DFT results

We ran DFT-PBEsol on disorder due to antisite defects in niobium disilicide (#180) (long-range order parameter S = 0.50, with 1 fully ordered and 0 fully disordered) (remark: the lattice partly rebuilt itself on relaxing; not fully relaxed) and found that its typical distance from Nb to the nearest Nb is 2.93 Å, its typical distance from Nb to the nearest Si is 2.57 Å and its typical distance from Si to the nearest Si is 2.47 Å.